amorphous HfO2 with 6.7 F per nm², ligand transfer F* + AlCl(CH3)2 → Cl* + AlF(CH3)2, which hands Cl to a top Hf atom (originally bonded to 5 F and 1 O), 1.19 nm² cell | r2SCAN+rVV10 (remark: not checked against measurements; one patch of a glass that a learned potential made; the surface is metastable, as it has a lower form) | E_ads before reaction (negative = bound): -1.98 eV | reaction energy from the separated reactants to the separated products: 0.03 eV | reaction energy to the adsorbed products, referenced to the separated reactants, excluding desorption: -1.86 eV | desorption energy of the gaseous reaction product: 1.89 eV
Si₀.₅Ge₀.₅(100)-(2×1) with one H per dimer atom, etch step (*Si)2(*SiH)GeH + HF(g) → (*Si)(*SiH)GeHF + *SiH (HF breaking the Ge-Si back bond), at a site where one Ge atom starts bonded to H at 1.54, Si at 2.40, Si at 2.41, Si at 2.44 Å, 1.22 nm² cell | ωB97M-V//r2SCAN+rVV10 with a CCSD(T) cluster correction (remark: not checked against measurements; one random arrangement of the alloy) | E_ads before reaction (negative = bound): -0.18 eV | energy of reaction, separated reactants to product: 0.44 eV
clean (001) surface of silicon with 2×1 periodicity, reaction Si3H8(g) → Si2H5* + SiH3* (dissociative adsorption; the two halves go to facing atoms of two dimer rows) at whichever two nearby dimer atoms give the lowest path (bare Si and bare Si), 2.36 nm² cell | r2SCAN+rVV10 (remark: not checked against measurements) | E_ads before reaction (negative = bound): -0.78 eV | E_rxn at the most stable site found (product vs. separated reactants): -2.81 eV
pristine InP(110) surface, reaction MoO2Cl2 → MoO2Cl* + Cl* (dissociative adsorption), 1.47 nm² cell | RPBE//r2SCAN+rVV10 (remark: not checked against measurements) | E_ads before reaction (negative = bound): -0.23 eV | product energy referenced to the separated reactants: -0.68 eV